Compound & Symmetry & System & Method & Remark & Result \\
\hline
ordered InGa$_{0.5}$Al$_{0.5}$Se$_{3}$ & C2/c & (001) face, d$_{slab}$ = 10.5 Å & GGA-PBEsol & - & electron affinity 4.69 eV \\
FePd$_{6}$Cu$_{2}$ & Fmmm & - & MACE-MPA-0 (machine-learned potential) & - & volume 14.4 Å³/atom \\
CaYIr$_{4}$ & F$\bar{4}$3m & neutral interstitial boron atom, 24-atom simulation cell, with respect to the elemental phases & DFT-LDA & doubtful: it includes the strain energy of another functional's geometry & defect formation energy 0.84 eV \\
CaCu$_{2}$Al & P6$_{3}$/mmc & - & HSE & - & density of states within about 0.2 eV of the Fermi level 0.348 states/eV per atom \\
Mn$_{5}$Fe$_{3}$Co$_{4}$Sn$_{2}$Si$_{2}$ & I$\bar{4}$2m & - & HSE & doubtful: the cell isn't fully relaxed & energy of formation -0.06 eV/atom \\
Pt$_{2}$Cu$_{3}$ & P4$_{2}$/m & - & HISS & - & density of states within about 0.2 eV of the Fermi level 0.303 states/eV per atom \\
ordered Sn$_{0.5}$Ge$_{0.5}$Se$_{0.625}$Te$_{0.375}$ & Pm & - & DFT-LDA & - & mean electron mass 0.21 m_e \\
CaAu$_{2}$GaAl & I$\bar{4}$m2 & (100) face, d$_{slab}$ = 4.1 Å & r²SCAN & - & mean distance to the nearest neighbour 2.628 Å; distance between the film's outermost nuclei 2.354 Å; shortest distance between two atoms 2.509 Å \\